Computed values

* Ba3BiO [Pm-3m], In_Bi, 1/8 substitution: DFT-PBEsol (remark: doubtful) substitution energy 0.88 eV
* La2Fe2Al2C [C2/m], K_La, 1/8 substitution: PET-OMat-S (machine-learned potential) substitution energy 3.05 eV
* CsCl-type RuSi [Pm-3m], Cu_Si, 1/16 substitution: DFT-r2SCAN (remark: doubtful) substitution energy 0.83 eV
* NiTa2O6 [P42/mnm], In substituting for Ta, 1 in 8: DFT-HSE06 (remark: doubtful: it includes the strain energy of another functional's geometry) substitution energy 8.87 eV
* CuC2N3 [Cmcm], Ir_Cu, 1/6 substitution: TM (remark: doubtful: it includes the strain energy of another functional's geometry) substitution energy 2.91 eV
* CrCo5As [P4/mmm], Rh_Co (12-fold site), 1/20 substitution: MACE-MPA-0 (machine-learned potential) substitution energy -0.08 eV
* CsRbOsO4 [I-4, #82], K dopant on a Rb site, substituted fraction x = 1/4: DFT-PBEsol substitution energy -0.01 eV
* CaCo2Ga3 [Cmcm], Cd_Ga (9-fold site), 1/12 substitution: SevenNet-0 (machine-learned potential) substitution energy 1.29 eV
* GdAlO3 perovskite [Pnma], Zn substituting for Al, 1 in 8: DFT-HSE06 substitution energy 7.10 eV
* 2H-WSe2, C_Se, 1/16 substitution: HSE06+D3(BJ) (remark: doubtful: it includes the strain energy of another functional's geometry) substitution energy 3.67 eV
* ZrNbRuC [P-6m2], Ti_Nb, 1/8 substitution: optB88-vdW (remark: doubtful: it includes the strain energy of another functional's geometry) substitution energy -0.52 eV
* Hf3SnSe6Te2, Br substituting for Te (next to 3 Hf) in a sheet, 1 in 6: DFT-PBEsol substitution energy -1.33 eV
* LaPS [Pnma], Si_P, 1/8 substitution: PBEsol+D3 (remark: doubtful: it includes the strain energy of another functional's geometry) substitution energy 1.10 eV
* Al7P5As2 [R3m], Ge_As (site 1 of 2), 1/8 substitution: DFT-r2SCAN substitution energy 2.10 eV
* In3GaSe4 [P-6m2], P_Se (site 1 of 4), 1/24 substitution: rVV10 substitution energy 1.18 eV
* NpPd2Si2 [I4/mmm], Zn_Si, 1/10 substitution: DFT-r2SCAN (remark: not the ground state; doubtful: it includes the strain energy of another functional's geometry) substitution energy 1.03 eV